First-principles data

At the r2SCAN+rVV10 level, (La, Na) co-doped Ruddlesden-Popper Sr$_4$Ti$_3$O$_{10}$ (2 La and 2 Na on Sr sites per 2 formula units) (lowest arrangement found, stress-free, space group Pc) (remark: not checked against measurements; the Ruddlesden-Popper cell can't hold tilts that may lower it; its symmetry isn't settled) shows an avg. bond distance for Ti of 1.935 Å, a length of the shortest bond to any titanium atom of 1.768 Å, a Ti-site ECoN of 5.6, a maximum displacement of titanium atoms from their ideal sites of 0.25 Å and a maximum displacement of oxygen atoms from their ideal sites of 0.37 Å.